We ran PBEsol (partly with r2SCAN force constants) + T-matrix and Boltzmann transport on a vacant N lattice site in AlN (defect charge +1, conc. 1E20 cm-3, w/o free-carrier scattering, directional avg.) (remark: the same calculation in r2SCAN missed its lab check on dopants that give free carriers; the defect's scattering is probably a little low; a lower structure may have been missed; this charge state may not be the stable one) and found that its reduction of the lattice thermal conductivity at 300 K is 47 % and its added thermal resistivity at 300 K is 2.8 m K/kW.
When Au on C's site in 4H-SiC (space group P63mc) (4H polytype, hexagonal (h) C site, charge +1, no free-carrier scattering, 1e20 defects/cm³, averaged over directions) is calculated with r2SCAN + T-matrix and Boltzmann transport (remark: this method missed its lab check on dopants that give free carriers; the defect's scattering is probably a little low), the reduction of the lattice thermal conductivity at 300 K is 82 % and the added thermal resistivity at 300 K is 10 m K/kW.
We ran HSE06 (partly with r2SCAN force constants) + T-matrix and Boltzmann transport on a C-on-In substitution (C_In) in AsIn ([defect] = 1×10²⁰ cm⁻³, q = +1, ignoring scattering from mobile carriers) (remark: the same calculation in r2SCAN missed its lab check on dopants that give free carriers; the defect's scattering is probably a little low; from a small supercell, whose images affect the defect strongly) and found that its reduction of the lattice thermal conductivity at 300 K is 39 % and its added thermal resistivity at 300 K is 24 m K/kW.
We ran PBEsol (partly with r2SCAN force constants) + T-matrix and Boltzmann transport on P on B's site in BN (space group F-43m) (neutral, 1e20 defects/cm³) (remark: the same calculation in r2SCAN missed its lab check; from a small supercell, whose images affect the defect strongly) and found that its reduction of the lattice thermal conductivity at 300 K is 58 % and its added thermal resistivity at 300 K is 1.6 m K/kW.